DFT results

- Ruddlesden–Popper Ba3Hf2S7 (I4/mmm): GGA-PBEsol elastic constant C13 33.90 GPa, elastic constant C33 126.1 GPa, elastic constant C44 24.43 GPa, Poisson's ratio (Hill average) 0.280, longitudinal speed of sound in a polycrystal 4.607 km/s, transverse speed of sound in a polycrystal 2.545 km/s
- SrSnWO6 (P312): r²SCAN mean electron effective mass 0.75 m_e
- AuSnAs (R3m): PET-MAD-S 1.6+D3(BJ) (machine-learned potential) shear modulus (Hill average) 16.43 GPa, Young's modulus (Hill average) 44.47 GPa, elastic constant C11 59.77 GPa, elastic constant C12 23.17 GPa, elastic constant C13 34.52 GPa, elastic constant C33 233.3 GPa
- GaInSSe (R3m): PET-OMat-S (machine-learned potential) elastic constant C44 6.15 GPa, Poisson's ratio (Hill average) 0.349, longitudinal speed of sound in a polycrystal 2.536 km/s, transverse speed of sound in a polycrystal 1.220 km/s, elastic Debye temperature 142.4 K
- Si7C (P-4m2), -0.5% biaxial strain in the (001) plane: r²SCAN strain normal to the (001) plane 0.350 %
- ZrN (P-62m), -1.2% biaxial strain in the (0001) plane: PET-OMAD-S (machine-learned potential) lowest optical phonon at the zone centre (negative if imaginary) 167.4 cm⁻¹
- ordered Ca2Pd2Mg0.5Zn0.5 (C2/m): GGA-PBEsol formation energy -0.65 eV/atom
- NbWV2Si4 (Pmm2): HISS density of states within about 0.2 eV of the Fermi level 0.367 states/eV per atom
- antimony selenobromide (R3m): PET-OMat-S+D3(BJ) (machine-learned potential) formation energy -0.55 eV/atom
- GaSb3Se4Te2 (R3m), -0.8% biaxial strain in the (0001) plane: r2SCAN+rVV10 volume 27.2 Å³/atom
- Ag2HgSnSe2Te2 (Fmm2): HSE volume 31.2 Å³/atom
- MgSc2Cu (P4/mmm): HSE03+SOC volume 20.6 Å³/atom
- Al3PAs2 (I-4m2): SG4 static dielectric constant 11.3
- Hf2NiGa3 (R-3m): HSE (remark: without LO-TO splitting) highest zone-center phonon frequency 301 cm-1
- CuAgHgSnS4 (I-4): GAM (remark: without LO-TO splitting) highest zone-center phonon frequency 306 cm-1
- VRuPtAu (Pmmm), +3% biaxial strain in the (100) plane, other dimensions held: MACE-MPA-0 (machine-learned potential) energy relative to the unstrained cell 38.37 meV/atom, mean in-plane stress, positive in tension 12.56 GPa
- TiPdSn (P63/mmc): optB88-vdW volume 17.7 Å³/atom
- Co2AgAl3 (P4/mmm): LDA density of states within about 0.2 eV of the Fermi level 0.498 states/eV per atom
- LuBiO4 (C2/c): GGA-PBEsol (remark: without LO-TO splitting) highest zone-center phonon frequency 619 cm-1
- Mg5Zr3 (I4/mmm): PET-OMAD-S (machine-learned potential) volume 21.5 Å³/atom
- ordered Sc2P0.5As0.5Bi (P2/m), +1.8% shear strain between [010] and [001]: GGA-PBEsol lowest optical phonon at the zone centre (negative if imaginary) 64.62 cm⁻¹
- HgIn2TeSe3 (Cm): mBEEF energy of mixing from HgIn2Se4 and HgIn2Te4 in the P-42m structure 4.631 meV/atom
- Ta2WGeSi5 (C2): r²SCAN formation energy -0.31 eV/atom
- CdHgZn4Se2Te4 (P2): GGA-PBEsol (remark: doubtful: the cell and its end members may not have kept one structure) energy of mixing from CdZn2SeTe2 and HgZn2SeTe2 in the P2 structure 0.261 meV/atom